DFT results

1. a-In–Ga–Zn–O with cation ratio In:Ga:Zn = 2:1:1, Zn atom (bonded to 4 O; 2.48 Å from the defect) at interstitial H (charge -1; as a hydroxyl; nearest metals Zn at 2.4 Å, Zn at 2.5 Å, In at 2.6 Å, In at 2.8 Å and In at 3.0 Å): r²SCAN (remark: such values missed their lab check; a learned potential made the glass; metals trap two of the electrons, and in HSE06 such forms are almost never as stable as charge +1; the sign means little, as η is near 1) quadrupole coupling C_Q of ⁶⁷Zn -15.5 MHz, field-gradient asymmetry η 0.98
2. Cu$_{3}$Al [Pmmn, no. 59], paired Cu and Al vacancies, with b the longer of the a and b axes: PBEsol + transition-state theory with r²SCAN vibrations (remark: the same calculation in r2SCAN missed its lab check on diffusion in compounds; its lowest form is 2 × Cu vacancy plus Cu on Al's site; a lower path may exist) log10 of the defect's own diffusion coefficient in cm²/s at 300 °C (along c) -11.8